[DFT-PBEsol] NiAl2 [Fm-3m, cubic], constrained to the PdAl2 lattice: magnetic moment per atom = 0.0 Bohr magnetons per atom
[GAM] KOsBr6 [R-3m], at 1 GPa: magnetic moment per atom = 0.4 Bohr magnetons per atom
[hybrid DFT (HSE06)] PrNiSi [P4/nmm, tetragonal]: magnetic moment per atom = 0.8 Bohr magnetons per atom
[MS0] NpI3 [P63/m]: magnetic moment per atom = 1.0 Bohr magnetons per atom
[DFT (r2SCAN)] Fe2CoMn3 [P2/m, monoclinic], -0.5% isotropic strain within the (010) plane (remark: doubtful): magnetic moment per atom = 0.0 Bohr magnetons per atom
[DFT (r2SCAN)] La2FeNiO6 [R-3, rhombohedral] (remark: doubtful: the run may have ended in a false, metastable or unconverged electronic or spin state): magnetic moment per atom = 0.4 Bohr magnetons per atom
[DFT-PBEsol] GdMn2Si2 [I4/mmm]: magnetic moment per atom = 2.1 Bohr magnetons per atom; vs experimental value: saturation moment per atom = 0.874 μB (ThCr2Si2 type, powder, 4.2 K, at 20 kOe, Faraday method)
[DFT (r2SCAN)] VAu4 [C2/m, monoclinic]: magnetic moment per atom = 0.0 Bohr magnetons per atom; vs experimental value: VAu4 (I4/m): saturation moment per atom = 0.2 μB (approximate, one of several experimental values)
[DFT-PBEsol] Ba2LaRuO6 [R-3, rhombohedral], +1% [0001] uniaxial strain: magnetic moment per atom = 0.3 Bohr magnetons per atom
[DFT (r2SCAN)] TiNbCo4 [F-43m]: magnetic moment per atom = 0.9 Bohr magnetons per atom
[CAM-B3LYP] BaLaFeSnO6 [Pc, monoclinic] (remark: not the ground state): magnetic moment per atom = 0.5 Bohr magnetons per atom
[DFT-PBEsol] MnGe3SSe3 [Cm, monoclinic] (remark: not the ground state): magnetic moment per atom = 0.6 Bohr magnetons per atom